First-principles data

1. Cs₂PdTeSe (Pmc2₁): vdW-DF3-opt1 (remark: doubtful: the cell and its end members may not have kept one structure) mixing enthalpy with respect to Pbam Cs₂PdTe₂ and Pbam Cs₂PdSe₂ 6.420 meV per atom